r2SCAN+rVV10 gives one Cs atom on free-standing graphene with a trivacancy (where it lands) a net atomic charge of Cs from Bader analysis of 0.88 e, a local magnetic moment on the Cs atom from Hirshfeld partitioning of 0.04 Bohr magnetons, a M_tot of 1 Bohr magnetons and a r_min(Cs–C) of 3.10 Å.

r2SCAN+rVV10 gives Cs adatom on a free-standing 1H-MoS2 monolayer containing a single top-layer S vacancy (adsorption geometry, approach from the underside) a net atomic charge of Cs from Bader analysis of 0.91 e, a local magnetic moment on the Cs atom from Hirshfeld partitioning of 0.00 Bohr magnetons, a M_tot of 1 Bohr magnetons and a r_min(Cs–S) of 3.38 Å.

r2SCAN+rVV10 predicts that one Cs atom on free-standing monolayer 1H-WSe2 with two Se vacancies, one in each face and as close as they can be (where it lands) has a net atomic charge of Cs from Bader analysis of 0.86 e, a local magnetic moment on the Cs atom from Hirshfeld partitioning of 0.01 Bohr magnetons, a M_tot of 1 Bohr magnetons, a r_min(Cs–Se) of 3.79 Å and a r_min(Cs–W) of 4.07 Å.